{"formula": "gaseous CH2C≡CH", "case": "name: propargyl radical", "xc": "CCSD(T)//ωB97X-D3(BJ)", "AIE [eV]": 8.66, "electron affinity E(optimized neutral) − E(optimized anion) [eV]": 0.90}
{"formula": "gaseous InCl2(NEt2)", "case": "name: dichloro(diethylamido)indium", "xc": "ωB97M-V//ωB97X-D3(BJ)", "remark": "not checked against measurements; the ion is at best metastable", "AIE [eV]": 7.74}
{"formula": "gaseous GeMe2(OPh)", "case": "name: dimethyl(phenoxo)germanium", "xc": "ωB97M-V//ωB97X-D3(BJ)", "remark": "not checked against measurements", "AIE [eV]": 6.37}
{"formula": "gaseous Ge(O)H", "case": "name: hydridooxogermanium", "xc": "ωB97M-V//ωB97X-D3(BJ)", "remark": "not checked against measurements", "adiabatic IP (cation undergoes rearrangement) [eV]": 5.41, "vertical EA [eV]": 2.01, "electron affinity E(optimized neutral) − E(optimized anion) [eV]": 2.19, "first VDE of the corresponding monoanion [eV]": 2.25}
{"formula": "gaseous CoCl(OH2)", "case": "name: aquachlorocobalt", "xc": "ωB97M-V//ωB97X-D3(BJ)", "remark": "not checked against measurements", "AIE [eV]": 7.57}
{"formula": "gaseous CoCp2", "case": "name: bis(cyclopentadienyl)cobalt", "xc": "B2GP-PLYP-D3(BJ)//ωB97X-D3(BJ)", "remark": "this method's mean absolute error is over its lab check's limit; the double hybrid and the other functionals disagree; a ground state's spin is unsure", "AIE [eV]": 4.36}
{"formula": "gaseous MnMe", "case": "name: methylmanganese", "xc": "B2GP-PLYP-D3(BJ)//ωB97X-D3(BJ)", "remark": "not checked against measurements; a ground state's spin is unsure", "AIE [eV]": 6.59, "vertical EA [eV]": 0.76, "electron affinity E(optimized neutral) − E(optimized anion) [eV]": 0.80}
{"formula": "gaseous ZrCl3(PH3)", "case": "name: trichloro(phosphine)zirconium", "xc": "ωB97M-V//ωB97X-D3(BJ)", "remark": "not checked against measurements", "AIE [eV]": 6.51}
{"formula": "gaseous NiI(NH2)", "case": "name: amidoiodonickel", "xc": "PBE0-D3(BJ)//ωB97X-D3(BJ)", "remark": "not checked against measurements; a ground state's spin is unsure", "adiabatic IP (cation undergoes rearrangement) [eV]": 9.16}
{"formula": "gaseous SnCl(NMe2)2", "case": "name: chlorobis(dimethylamido)tin", "xc": "PBE0-D3(BJ)//ωB97X-D3(BJ)", "remark": "not checked against measurements; a ground state's spin is unsure", "AIE [eV]": 7.03}
{"formula": "gaseous Ni(CO)", "case": "name: carbonylnickel", "xc": "B2GP-PLYP-D3(BJ)//ωB97X-D3(BJ)", "remark": "this method's mean absolute error is over its lab check's limit; the double hybrid and the other functionals disagree", "AIE [eV]": 8.67}
{"formula": "gaseous Co(CO)(CNMe)", "case": "name: carbonyl(methyl isocyanide)cobalt", "xc": "ωB97M-V//ωB97X-D3(BJ)", "remark": "not checked against measurements", "AIE [eV]": 5.62}
{"formula": "gaseous Fe(CO)", "case": "name: carbonyliron", "xc": "CCSD(T)//ωB97X-D3(BJ)", "remark": "a ground state's spin is unsure; the neutral has a lower form", "AIE [eV]": 6.70}
{"formula": "gaseous CHF2CF2CH2F", "case": "name: 1,1,2,2,3-pentafluoropropane", "xc": "ωB97M-V//ωB97X-D3(BJ)", "AIE [eV]": 11.21}
{"formula": "gaseous C4H3N2 (SMILES [c]1ccnnc1)", "xc": "ωB97M-V//ωB97X-D3(BJ)", "remark": "not checked against measurements; spin-contaminated", "AIE [eV]": 8.47}
{"formula": "gaseous RhOI2", "case": "name: diiodooxorhodium", "xc": "ωB97M-V//ωB97X-D3(BJ)", "remark": "not checked against measurements; unsure, as CCSD(T) disagrees", "adiabatic IP (cation undergoes rearrangement) [eV]": 9.13}